Computed values

| Crystal | Symmetry | Method | Remark | Result |
|---|---|---|---|---|
| Hf4CrNi3As4 | Pm | r2SCAN | the magnetic order is undecided | largest site-resolved magnetic moment 2.47 Bohr magnetons; magnetisation μ0M 0.00 T; magnitude of the spin polarisation of the Fermi-level density of states 0.00 %; E(lowest non-FM order) − E(FM) -3 meV per magnetic atom |
| ZnNiSb2S5 | Cm | r2SCAN+rVV10 | - | largest site-resolved magnetic moment 1.39 Bohr magnetons; magnetisation μ0M 0.00 T; E(lowest non-FM order) − E(FM) -51 meV per magnetic atom |
| Co3WN5 | P3m1 | r2SCAN | the magnetic order is undecided | largest site-resolved magnetic moment 1.54 Bohr magnetons; magnetisation μ0M 0.37 T; magnitude of the spin polarisation of the Fermi-level density of states 24 %; E(lowest non-FM order) − E(FM) 0.7 meV per magnetic atom |
| CeCoPN | P4/nmm | r2SCAN+rVV10 | - | largest site-resolved magnetic moment 0.74 Bohr magnetons; magnetisation μ0M 0.00 T; magnitude of the spin polarisation of the Fermi-level density of states 0.00 %; E(lowest non-FM order) − E(FM) -5.9 meV per magnetic atom |
| MnTiIrO6 | P312 | r2SCAN+U | - | largest site-resolved magnetic moment 3.64 Bohr magnetons; magnetisation μ0M 0.25 T; magnitude of the spin polarisation of the Fermi-level density of states 100 %; E(lowest non-FM order) − E(FM) 40 meV per magnetic atom |
| FeScTaO5 | Cc | r2SCAN+U | - | largest site-resolved magnetic moment 3.41 Bohr magnetons; magnetisation μ0M 0.00 T; E(lowest non-FM order) − E(FM) -17 meV per magnetic atom |
| Na3CoO(CO3)2 | P-1 | r2SCAN+U | - | largest site-resolved magnetic moment 2.64 Bohr magnetons; magnetisation μ0M 0.00 T; E(lowest non-FM order) − E(FM) -5 meV per magnetic atom |
| MnHf2TaN5 | Cm | r2SCAN | - | largest site-resolved magnetic moment 3.74 Bohr magnetons; magnetisation μ0M 0.00 T; E(lowest non-FM order) − E(FM) -88 meV per magnetic atom |